Simulation summary

According to DFT-r2SCAN, CaCo₃As₈O₁₆ [P2/m] has a theoretical band-gap energy of 0.98 eV.